DFT results

r2SCAN+rVV10 predicts that the band of the O-H stretch of weakly hydrogen-bonded OH2 bonded to Y (one mode per cell) at the reacting site after the step Y-O-H* + HfCl4 → Y-O-HfCl3* + HCl (earlier: YCp3 binds at O-H and loses Cp as CpH, then H2O replaces the grafted group's Cp with OH, releasing CpH (twice)) on hydroxylated α-cristobalite SiO2(101) (single silanols, 4.9 OH/nm²) (1.6 nm² cell) (remark: not checked against measurements; one OH had gained or lost an atom beforehand, which the equation doesn't show; the product may have lower forms) has an infrared intensity (per cell, field normal to the surface) of 30 km/mol.